Calculated properties

At the r2SCAN+rVV10 level, a Ti atom (in Cl3Ti; bonded to 3 Cl, and to O of the surface) of the adsorbed product of the step O-H* + TiCl4 → O-TiCl3* + HCl on amorphous Al2O3 with 7.2 OH per nm² (coverage 0.90 per nm²) (remark: one small patch, and a learned potential made the glass; the surface is metastable, as it has a lower form; the product may have lower forms) shows a shortest bond length Ti-Cl of 2.20 Å, a longest bond length Ti-Cl of 2.23 Å, a bond length Ti-O (to the surface) of 1.70 Å and a height above the adsorbate-free surface's top heavy atom of 0.8 Å.